Calculated properties

At the r2SCAN+rVV10 level, non-polar orthorhombic (Pbcn) HfO2 (clamped to the polar phase's (001) plane at -2% biaxial strain, in its own lowest orientation) (remark: not checked against measurements) shows a ΔE relative to the polar Pca2_1 film of 29.4 meV per formula unit.

At the r2SCAN meta-GGA level, the (311) facet of MgO (magnesium oxide) (Fm-3m) (16.4 Å slab, relaxed in the 1×1 cell, cut between atomic planes 0.63 Å apart, with O outermost on one side and Mg on the other, on the side cut with Mg outermost, for the O atom 0.66 Å below the outermost atom) (remark: may depend on the slab's thickness) shows a vertical shift from the bulk lattice site (positive towards the vacuum) of -0.01 Å, a displacement parallel to the surface from the ideal bulk site of 0.04 Å, a partial charge from Bader analysis of -1.80 e, a shortest oxygen-magnesium distance of 1.995 Å and a local magnetic moment of 0.00 μ_B.